DFT results

amorphous SiO2 with 1.4 free OH per nm², reaction Si(HCOO)3* + HCOOH(g) → Si(HCOO)4* + H* (on O) at a top Si atom (originally bonded to 4 O), 1.45 nm² cell
functional: r²SCAN+rVV10
remark: not checked against measurements; a state is an ion pair, not a neutral adsorbed molecule; a state may be metastable; another Si also takes a fifth neighbour, which the equation doesn't show; one patch of a glass that a learned potential made; the site is in a strained three-membered ring; the surface is metastable, as it has a lower form
reaction energy of the ligand's uptake: -1.00 eV